crystal & space group & case & functional & result \\
\hline
AgCuTeO & P4/nmm & - & DFT (PBEsol) & frequency of the lowest Γ-point optical mode (negative values denote imaginary frequencies) 27.36 cm^-1 \\
Ga$_{2}$Al$_{3}$N$_{5}$ & I4/mmm, No. 139 & (110) face, thickness t = 8.2 Å & optPBE-vdW & ionization energy 4.8 eV \\
NaGaSe$_{2}$ & I-42d, No. 122 & - & SOGGA & ε(0) 10 \\
SnGe$_{3}$Se$_{3}$Te & R3m, No. 160 & (11-20) face, thickness t = 6.1 Å & HISS+SOC & calculated minimum direct energy gap 1.423 eV \\